| Compound | System | Method | Remark | ω_max of H (harmonic) [cm⁻¹] | H Bader charge [e] |
|---|---|---|---|---|---|
| single H trapped at an O vacancy in amorphous In–Sn–O with an In:Sn cation ratio of 5:1 | +1 charge state, H–In bond lengths 1.81 Å and 2.13 Å, shortest H···O distance 2.48 Å | r²SCAN | a learned potential made the glass; this method's wavenumbers just missed their lab check | 1448 | -0.43 |
| a-In-Hf-Zn-O (In:Hf:Zn = 3:1:2) containing an H_i defect | -1 charge state, H–In bond lengths 1.79 Å and 1.90 Å, shortest H···O distance 2.51 Å | r²SCAN | a learned potential made the glass; this method's wavenumbers just missed their lab check | 1714 | -0.42 |
| a-In-Si-Zn-O (In:Si:Zn = 3:1:2) containing an H_i defect | total charge -1, H lying 2.28 Å from the closest O and forming bonds of 1.56, 1.86 and 1.98 Å to Zn | r²SCAN | a learned potential made the glass; this method's wavenumbers just missed their lab check | 1808 | -0.39 |
| an O vacancy holding one H in amorphous In-Hf oxide (In:Hf = 5:1) | charge -1, with H bonded to In at 1.82 Å, In at 2.20 Å, and 2.75 Å from the nearest O | r²SCAN | a learned potential made the glass; this method's wavenumbers just missed their lab check | 1397 | -0.46 |